{"formula": "Ni2Al3", "sg": "P-3m1", "case": "F migration by the interstitial mechanism, in the fastest direction, within the (001) plane, under 1 bar each of HF and H2, as if the solution stayed dilute and no compound formed", "xc": "r2SCAN + harmonic transition-state theory", "remark": "not checked against measurements; the barrier within one plane is at rougher settings; one saddle of the network is mostly a move of host atoms, with an assumed prefactor; one hop wasn't confirmed by a DFT saddle, so a barrier may be higher; reaching this path from the most stable site may cost more", "base-10 logarithm of the permeability in atoms per meter per second at 100 °C": -0.3, "base-10 logarithm of the permeability in atoms per meter per second at 400 °C": 7.7, "base-10 logarithm of the permeability in atoms per meter per second at 800 °C": 11.6}
{"formula": "Ta4N3", "sg": "I4/mmm, tetragonal", "case": "F_i migration, kick-out of N by F, fastest direction, nearly isotropic, 1 bar each of HF and H2, dilute limit, no compound formation", "xc": "r2SCAN+rVV10 + harmonic transition-state theory on rescaled r2SCAN geometries and vibrations", "remark": "not checked against measurements", "base-10 logarithm of the permeability in atoms per meter per second at 100 °C": -54.0, "base-10 logarithm of the permeability in atoms per meter per second at 400 °C": -22.0, "base-10 logarithm of the permeability in atoms per meter per second at 800 °C": -7.1}
{"formula": "NbSi2", "sg": "P6_222, hexagonal", "case": "B_i migration, direction of maximum diffusivity, lying in (001), in 1 bar B2H6 + 1 bar H2, extrapolated from the dilute limit ignoring compound formation", "xc": "PBEsol + harmonic transition-state theory on rescaled r2SCAN geometries and vibrations", "remark": "not checked against measurements", "base-10 logarithm of the permeability in atoms per meter per second at 100 °C": -13.0}
{"formula": "TiC", "sg": "Fm-3m", "case": "Cl migration by the interstitial mechanism, at rest Cl takes a site of C and pushes that atom out, under 1 bar of Cl2, as if the solution stayed dilute and no compound formed", "xc": "RPBE + harmonic transition-state theory on rescaled r2SCAN geometries and vibrations", "remark": "not checked against measurements; the lowest interstitial has a host atom off its site, which may take a high barrier to reach; the small cell strains the saddle, raising its energy; a lower path may have been missed", "base-10 logarithm of the permeability in atoms per meter per second at 100 °C": -103.3, "base-10 logarithm of the permeability in atoms per meter per second at 400 °C": -48.8, "base-10 logarithm of the permeability in atoms per meter per second at 800 °C": -23.5}
{"formula": "Ru2Al3", "sg": "I4/mmm", "case": "B migration by the interstitial mechanism, in the fastest direction, within the (001) plane, under 1 bar each of B2H6 and H2, as if the solution stayed dilute and no compound formed", "xc": "RPBE + harmonic transition-state theory on rescaled r2SCAN geometries and vibrations", "remark": "not checked against measurements", "base-10 logarithm of the permeability in atoms per meter per second at 100 °C": -7.3}
{"formula": "Ti5Si3", "sg": "P63/mcm", "case": "C migration by the interstitial mechanism, in the fastest direction, along [001], under 1 bar each of CH4 and H2, as if the solution stayed dilute and no compound formed", "xc": "r2SCAN + harmonic transition-state theory", "remark": "not checked against measurements; a lower path may have been missed; beyond the dilute limit, so only a formal value", "base-10 logarithm of the permeability in atoms per meter per second at 100 °C": -5.6, "base-10 logarithm of the permeability in atoms per meter per second at 400 °C": 9.0, "base-10 logarithm of the permeability in atoms per meter per second at 800 °C": 16.0}
{"formula": "Ti2AlC", "sg": "P6_3/mmc, hexagonal", "case": "P_i migration, direction of maximum diffusivity, lying in (001), in 1 bar PH3 + 1 bar H2, extrapolated from the dilute limit ignoring compound formation", "xc": "RPBE + harmonic transition-state theory on rescaled r2SCAN geometries and vibrations", "remark": "not checked against measurements; beyond the dilute limit, so only a formal value", "base-10 logarithm of the permeability in atoms per meter per second at 100 °C": 20.9, "base-10 logarithm of the permeability in atoms per meter per second at 400 °C": 21.9, "base-10 logarithm of the permeability in atoms per meter per second at 800 °C": 22.6}
{"formula": "TiAlN2", "sg": "I4_1/amd, tetragonal", "case": "C_i migration, C on the N site with that N atom displaced, fastest direction, in the (001) plane, 1 bar each of CH4 and H2, dilute limit, no compound formation", "xc": "r2SCAN+rVV10 + harmonic transition-state theory on rescaled r2SCAN geometries and vibrations", "remark": "not checked against measurements", "base-10 logarithm of the permeability in atoms per meter per second at 100 °C": -75.0, "base-10 logarithm of the permeability in atoms per meter per second at 400 °C": -29.4, "base-10 logarithm of the permeability in atoms per meter per second at 800 °C": -8.0}